hcp iridium, substitutional Ni, 1 of 36 replaced by r²SCAN (remark: doubtful: it includes the strain energy of another functional's geometry) → substitution energy E_sub 0.0 eV
NbWS4 [Cm, no. 8], nanosheet, 1 ML by PBEsol → calculated band gap 0.0 eV
BeCo [Pm-3m], (110) surface, 3.6 Å film by PBEsol → nearest-neighbor distance averaged over all atoms 2.249 Å, film thickness measured between the outermost atomic centers 2.243 Å, shortest nearest-neighbor distance 2.249 Å
Ti4Ge2Ni5Si [C2, no. 5] by MACE-MPA-0 (machine-learned potential) → E_form -0.4 eV per atom
MgLaTl [P-62m, no. 189] by PBE → bulk modulus 46 GPa
LiC (010) surface [Immm, no. 71], film 21.7 angstroms in thickness by PBEsol → ionization potential 6.2 eV
SrN2 [I4/mmm], (100) surface, 13.5 Å film by LDA → density of states N(E) averaged over approximately EF ± 0.2 eV 0.550 states/eV per atom
LiOH (lithium hydroxide) [P4/nmm, no. 129], nanosheet, 2L by r2SCAN+D3(BJ) → cleavage energy 0.5 J/m2